1. In2SeS2 (I41md): DD-r2SCANH with spin-orbit coupling excess of the least direct gap over the band gap by DD-r2SCANH 0.00 eV
2. ordered Mg0.75Zn0.25S (P-43m, cubic): DD-r2SCANH with spin-orbit coupling excess of the least direct gap over the band gap by DD-r2SCANH 0.00 eV
3. KWO3F (P-6, hexagonal): DD-r2SCANH with spin-orbit coupling excess of the least direct gap over the band gap by DD-r2SCANH 0.00 eV
4. VBO4 (I41/amd): DD-r2SCANH excess of the least direct gap over the band gap by DD-r2SCANH 0.03 eV